DFT (PBEsol) run on TiNbPtSi3 (#38) finished: average DOS within approximately ±0.2 eV of the Fermi level = 0.484 states/eV per atom